Simulation summary

## Au5In in P-62m
AM05 results
enthalpy of formation: -0.10 eV/atom